Computed values

amorphous In-Ga-Zn-O (In:Ga:Zn = 2:3:1), O atom (bonded to 1 In and 2 Ga; to 1 In, 1 Ga and 1 Zn without the defect; 2.62 Å from the defect) at interstitial H (charge -1; as H on metal; nearest metals Zn at 1.6 Å, Ga at 1.7 Å, Ga at 3.2 Å, Ga at 3.5 Å and Zn at 3.6 Å); r2SCAN (remark: such values missed their lab check; a learned potential made the glass; usually not the lowest form at this charge); ¹⁷O QCC (C_Q): 4.75 MHz; EFG asymmetry parameter η: 0.47
gaseous Cu(nacnac)(NCMe), name: (acetonitrile)(N,N'-dimethyl-2,4-pentanediiminato)copper; binary-encounter-Bethe (BEB) theory on Hartree-Fock orbitals with an ωB97M-V threshold (remark: not checked against measurements); electron-impact TICS at 50 eV: 25.8 Å²; electron-impact TICS at 70 eV: 28.3 Å²; electron-impact TICS at 100 eV: 28.5 Å²; electron-impact TICS at 200 eV: 23.9 Å²; electron-impact TICS at 500 eV: 14.9 Å²; electron-impact TICS at 1000 eV: 9.25 Å²
amorphous In-Ga-O with In:Ga = 1:2, O atom (bonded to 2 In and 2 Ga; 3.56 Å from the defect) at an O vacancy (charge +2; the missing O was bonded to 1 In and 2 Ga; nearest metals Ga at 2.1 Å, In at 2.1 Å, Ga at 2.2 Å, Ga at 2.6 Å and Ga at 3.4 Å); LAK on r2SCAN geometries (remark: such values missed their lab check; a learned potential made the glass); ¹⁷O QCC (C_Q): 3.17 MHz
iridium (Ir) in No. 225, cleavage along a (111) plane doped with La at Ir sites, La coverage 3.91 atoms nm⁻² or 1 per 4 primitive 1×1 cells, no net cell charge, cleavage through a 2.22 Å interlayer gap; RPBE on rescaled r2SCAN geometries (remark: not checked against measurements; may be of another magnetic state); relaxed cleavage energy (sum over both faces): 1.843 J m-2
a bilayer of PtSSe (Se-Pt-S from the bottom) on GaS in AbbA CaB stacking, sites lettered from the bottom, anions in capitals, strained to a common lattice; rev-vdW-DF2 with spin-orbit coupling (remark: not checked against measurements); valence band maximum at 0.27 of the way from Γ to M relative to the upper vacuum level: -6.414 eV; layer-projected weight of the valence band maximum (VBM) on layer 1 from the bottom: 4 %; layer-projected weight of the valence band maximum (VBM) on layer 2 from the bottom: 96 %; CBM at 0.76 of Γ→K vs. vacuum (top surface): -5.072 eV; CBM weight on layer 1 from the bottom: 2 %; CBM weight on layer 2 from the bottom: 98 %
bare monoclinic HfO2(001), C atom (in C2H5O; bonded to 2 H, O and C) of reacted Si(OEt)4 (split into C6H15O3Si (on Hf and O) and C2H5O (on Hf)), coverage 0.95 per nm²; HSE06 ΔSCF on r2SCAN+rVV10 geometries (remark: not checked against measurements; the surface is metastable, as it has a lower form; other products may be lower); ΔEB(C 1s) relative to gas-phase tetraethyl orthosilicate (C bonded to 2 H, O and C): -0.21 eV
Zr(C2H5)I3 adsorbed on Al-terminated D023-ZrAl3(110); rev-vdW-DF2; shortest adsorbate-to-substrate Zr–Al bond distance: 2.91 Å; minimum Zr(ads)-Zr(surf) bond distance: 3.02 Å; shortest adsorbate-to-substrate C–Al bond distance: 2.20 Å; shortest adsorbate-to-substrate I–Al bond distance: 2.75 Å; intra-adsorbate Zr–C bond length: 2.49 Å; intra-adsorbate Zr–H bond length: 2.16 Å
α-cristobalite SiO2(101) with 4.9 single silanols per nm², C atom (in C9H17N2O3Ti; bonded to H and 2 C; C-C 1.34 to 1.49 Å) of the adsorbed product of the step O-Ti(C5H5)(NMe2)2* + O3 → O-Ti(NMe2)2(C5H5O3)* (earlier: TiCp(NMe2)3 binds at O-H and loses NMe2 as HNMe2), coverage 0.61 per nm²; r2SCAN ΔSCF on r2SCAN+rVV10 geometries (remark: its lab check passed, but had no case like this; the product may have lower forms); C 1s binding energy (referenced to the vacuum level of the adsorbate-free surface, calibrated to one measured line): 289.65 eV
reaction Ru(dmpd)2* → Ru(dmpd)* + dmpd* on Ru(0001) precovered with 7.5 O per nm², 1.59 nm² cell, dmpd: 2,4-dimethylpentadienyl; rev-vdW-DF2 (remark: this method missed its lab check on clean surfaces' barriers; the barrier may be far too high, as the path may not begin at the reactant's lowest pose; DFT didn't follow the whole path; the saddle is mainly another motion than the bond's breaking); activation energy (Ea) relative to the adsorbed reactant state: 0.82 eV
conversion of [Zr(OH)2(H2O)6]²⁺ to [Zr(C7H4O3)(H2O)6]²⁺ in water with uptake of one C7H6O3 and loss of 2 H2O, ligand, in any protonation state: salicylate; PBE0-D3(BJ)/SMD//B3LYP-D4 with 12 explicit outer waters (remark: not checked against measurements, and ωB97M-V/SMD's mean absolute error on binding constants is 2.5 log units); log Keq at 25 °C: 9.6
silicon carbide (SiC) in No. 216, substitutional S on the C site at the C-core 30° Shockley partial, Burgers vector 1/6⟨112⟩, line along ⟨110⟩, glide plane (111), core structure: glide set, with its core atoms paired along the line, one defect per 12.3 Å of line; HSE06 on r2SCAN geometries (remark: the same calculation in r2SCAN missed its lab check in Si); defect–dislocation binding energy at midgap EF, q = +1 at the core and q = +2 in the bulk, positive for attraction: 1.00 eV; defect–dislocation interaction energy at defect charge q = +2, with attraction counted as positive: 0.79 eV
IGZO (InGaZnO4) in No. 10, pair made of a Zn antisite on the Ga site and a vacancy on the O sublattice, Ga and Zn ordered in rows, charge 0, spin 1/2, on the O site with 2 Ga and 2 Zn at a mean 1.99 Å, about Cs symmetry, nucleus: In with 6 O at 2.15 to 2.21 Å, 3.57 Å from the atom with the most spin, mean of 2 alike; DD-PBE0 on HSE06 geometries (remark: this charge is never the stable one); ¹¹⁵In nuclear quadrupole coupling constant: 142 MHz; Voronoi spin population of the atom: 0.003 electrons
gallium nitride (GaN), W dopant on a Ga site, charge +1, spin 1, about C3v symmetry, nucleus: N with 1 W at 1.98 Å and 3 Ga at 1.98 to 1.99 Å, 1.98 Å from the atom with the most spin, mean of 3 alike; HSE06; ¹⁴N isotropic hyperfine coupling constant: -2.75 MHz; nitrogen-14 anisotropic hyperfine parameter (A∥ − a)/2: 0.74 MHz; ¹⁴N NQCC: -0.65 MHz; EFG asymmetry parameter η: 0.46; Voronoi spin population of the atom: 0.070 electrons; s-orbital spin population in the atom's PAW sphere: -0.002 electrons
cubic boron arsenide, Ru dopant on a B site, defect charge of +1; r2SCAN + T-matrix (remark: not checked against measurements); ν_res, lowest resonant scattering frequency of phonons, sharp or broad, from phase shifts: 3.2 THz
gaseous SnH2F2, name: difluorodihydridotin; binary-encounter-Bethe (BEB) theory on G0W0 levels//ωB97X-D3(BJ) (remark: not checked against measurements); electron-impact TICS at 200 eV: 5.45 Å²; electron-impact TICS at 500 eV: 3.42 Å²; electron-impact TICS at 1000 eV: 2.13 Å²
amorphous Ga-Zn oxide (Ga:Zn = 2:1), Ga atom (neighbours O at 1.82, 1.83, 1.88 and 1.89 Å; nearest metal Zn at 2.85 Å; 3.8 Å from the defect) at interstitial H (charge +1; as a hydroxyl; nearest metals Ga at 2.3 Å, Zn at 2.6 Å, Zn at 2.6 Å, Ga at 3.0 Å and Zn at 3.3 Å); LAK on r2SCAN geometries (remark: such values missed their lab check; a learned potential made the glass); NQCC C_Q for Ga-71: 14.6 MHz; EFG asymmetry parameter η: 0.80
Ho-doped antipolar orthorhombic Pbca ZrO2 with 6.25% Ho on the cation sites and 1.56% charge-compensating O vacancies on the O sites, fully relaxed, single Zr30Ho2O63 SQS; LDA (remark: not checked against measurements); pseudocubic lattice parameter, shortest axis: 5.002 Å; intermediate pseudocubic lattice parameter: 5.058 Å; maximum pseudocubic lattice parameter: 5.220 Å
near-interface Si dangling bond (three N neighbours) with an extra Cl, Si3N4 on polar-face Al0.25Ga0.75N, Al0.25Ga0.75N(000-1)/a-Si3N4, N face, interface 2, distance 1.0 Å into a-Si3N4; r2SCAN (remark: one site in one model; the site was built around H, so may be tight; a lower structure may be missing; not checked against measurements); reaction energy ΔE of passivation by atom exchange with Cl2 molecules, for a Fermi level in the middle of the Al0.25Ga0.75N band gap (ΔE < 0 if exothermic): -1.45 eV; defect passivation reaction energy from HCl evolving 1/2 H2, exothermic negative, EF at midgap of Al0.25Ga0.75N: -0.49 eV
aqueous oxidation of the Si-P bond of Si(OH)3-PH2 (a cluster model of phosphorus-doped silicon) by peracetic acid, 3 additional explicit water molecules, 1 M etchant, stepwise oxidation; ωB97M-V/SMD//B3LYP-D4 (remark: this method missed its lab check; B3LYP-D4 and ωB97M-V disagree, so the saddle may be misplaced); activation free energy at 25 °C (largest rise from the reactants or any earlier minimum): 88.3 kJ mol⁻¹; log10 k (Eyring, per bond, k in s⁻¹, 25 °C, 1 M etchant): -2.7; log10 k_Eyring (second order, per bond, k in L mol⁻¹ s⁻¹, dilute limit, 25 °C): -2.7
amorphous In-Ga-Zn oxide (In:Ga:Zn = 3:1:1), O atom (bonded to 2 In and 1 Ga; to 2 In, 1 Ga and 1 Zn without the defect; 1.80 Å from the defect) at an O vacancy (charge +2; the missing O was bonded to 2 In and 1 Ga; nearest metals Ga at 1.8 Å, In at 2.0 Å, In at 2.5 Å, In at 3.4 Å and Zn at 3.5 Å); r2SCAN (remark: not checked against measurements; a learned potential made the glass; includes a lasting rearrangement of the glass; without the cell's charged background, about 0.2 eV higher per unit of positive charge; with the core hole its sign may differ); initial-state chemical shift of the O 1s binding energy from its mean in the defect-free film: 0.74 eV; ΔEB(O 1s, initial state) with respect to the same site in the defect-free cell: 0.24 eV
amorphous In-Ga-Zn-O (In:Ga:Zn = 1:4:1), O atom (bonded to 1 In, 2 Ga and 1 Zn; to 1 In and 2 Ga without the defect; 3.83 Å from the defect) at an O vacancy holding one H (charge -1; as H on metal; the missing O was bonded to 1 In and 2 Ga; nearest metals In at 1.7 Å, Ga at 1.9 Å, Ga at 1.9 Å, Ga at 3.2 Å and Ga at 3.6 Å); r2SCAN (remark: such values missed their lab check; a learned potential made the glass; metals trap two of the electrons, and in HSE06 such forms are almost never as stable as charge +1); ¹⁷O QCC (C_Q): 4.26 MHz; EFG asymmetry parameter η: 0.67
ZrSiO4 in I41/amd, S on O's site; r2SCAN with HSE06 band edges (remark: a further charge may be stable); upper limit of the stable charge-state range: 4 e; lowest stable charge state: 0.00 e
amorphous Ga-Zn-O with Ga:Zn = 5:1, O atom (neighbours Ga at 1.83 Å (which has 4 O), Ga at 1.92 Å (4 O), Ga at 1.96 Å (5 O), Zn at 2.39 Å (5 O); 3.71 Å from the defect) at an O vacancy (charge +2; the missing O was bonded to 3 Ga; nearest metals Ga at 1.9 Å, Ga at 2.6 Å, Ga at 2.8 Å, Ga at 3.0 Å and Ga at 3.0 Å); r2SCAN with a full core hole (remark: such values missed their lab check; a learned potential made the glass; includes a lasting rearrangement of the glass); E_onset(with defect) − E_onset(without defect) for the same atom's O K-edge absorption: 0.79 eV; shift in the center of gravity of the O K-edge absorption relative to the same atom without the defect: 0.10 eV
Si dangling bond (backed by three N) with P in place of the Si near the interface of SiO2 on Si3N4 (model 2), a-Si3N4 side of interface 1, d = 2.3 Å; TASK (remark: one site in one model; a metastable level in HSE06; the defect moves or rebonds away from this site; its depth differs with its charge; the same calculation in HSE06 missed its lab check); ε(-1/-2) − E_VBM, a-Si3N4: 2.39 eV
hydroxylated alpha-phase Al2O3 (0001) with 15.3 × 10¹⁴ bridging OH groups per cm², surface O atom (bonded to H and 2 Al, and to Zr of the adsorbate; donating an H bond to O; 0.1 Å above the adsorbate-free surface's top heavy atom) beside the adsorbed product of the step O-H* + Zr(NEtMe)4 → O-Zr(NEtMe)3* + HNEtMe, surface coverage 0.73 nm⁻²; r2SCAN ΔSCF on r2SCAN+rVV10 geometries (remark: its lab check passed, but had no case like this; the product may have lower forms); O 1s binding energy (referenced to the vacuum level of the adsorbate-free surface, calibrated to one measured line): 535.90 eV; O 1s CLS relative to the substrate component: 1.66 eV; initial-state contribution to the O 1s core-level shift relative to the substrate peak: 1.31 eV; final-state term of ΔEB(O 1s) relative to the substrate peak: 0.35 eV
molybdenum mononitride (MoN) in No. 62, Cr at an interstitial site; RPBE on r2SCAN geometries (remark: not checked against measurements; the perfect host can distort, which makes this less sure); solution energy of Cr relative to bulk Cr: 4.11 eV
CoCl2(ads) → CoCl(ads) + Cl(ads) over Cl-precovered (8.5 per nm²) Co/Si-terminated CoSi(100), periodic surface cell of 1.17 square nanometres; rev-vdW-DF2 (remark: this method missed its lab check on clean surfaces' barriers; the barrier may be too high, as the path starts above the reactants' lowest state; the surface itself rearranges; the layer rearranges into a higher form than its reference, and a lower one may exist; any barrier to entering the layer is left out; only an estimate, as no saddle converged); Ea,app (from the gas-phase reactant): 0.08 eV
β-silicon nitride, Ag dopant on a Si site, charge 0, spin 3/2, about Cs symmetry, nucleus: Ag with 4 N at 1.97 to 2.05 Å, part of the defect, 1.97 Å from the atom with the most spin; DD-PBE0 on HSE06 geometries; Voronoi spin population of the atom: 0.723 electrons
cation-codoped polar orthorhombic ZrO2 containing La (6.25% of cation sites) and Nb (6.25% of cation sites), (001)-oriented film at -2% biaxial strain, single Zr28La2Nb2O64 special quasirandom structure, lowest unconstrained polarization-switching path found for 32 formula units; LDA (remark: not checked against measurements); switching barrier Eb: 10.2 meV per formula unit
amorphous Ga-Zn-O with Ga:Zn = 1:1, Ga atom (bonded to 4 O; 3.84 Å from the defect) at an O vacancy holding one H (charge +1; as H on metal; the missing O was bonded to 1 Ga and 3 Zn; nearest metals Zn at 2.0 Å, Zn at 2.0 Å, Ga at 2.1 Å, Zn at 2.1 Å and Ga at 3.2 Å); HSE06 on r2SCAN geometries (remark: such values missed their lab check; a learned potential made the glass); NQCC C_Q for Ga-71: -14.3 MHz
gaseous InH2(OSiMe3), name: dihydrido(trimethylsiloxo)indium; G0W0@ωB97X-D3(BJ)//ωB97X-D3(BJ); negative of the energy of occupied level 1 relative to vacuum, counted from the highest, degenerate levels grouped: 10.0 eV
bare RuAl(110), ordered monolayer of the thiol C11H25NS (R-SH → RS* + ½ H2, R = 11-aminoundecyl), 3.19 molecules per nm², 2 per cell; r2SCAN+rVV10 on rev-vdW-DF2 geometries (remark: not checked against measurements; r2SCAN+rVV10's magnetism here may be an artefact); grafting energy per molecule from the vapour onto the ungrafted surface (favourable when negative): -3.19 eV; work function of the surface without the monolayer: 4.82 eV